Computed values

Formula	Symmetry	Functional	Formation energy [eV/atom]
MnCuF$_{4}$	I4$_{1}$md, No. 109	r2SCAN+U	-2.38
AlTlSi$_{2}$Te$_{6}$	C2, No. 5	HSEsol	-0.21